{"formula": "strontium titanium germanide (SrTiGe)", "sg": "P4/nmm, No. 129", "xc": "GGA-PBEsol", "transverse acoustic velocity vT in polycrystalline form [km/s]": 2.157, "Debye temperature from elastic constants [K]": 236.9}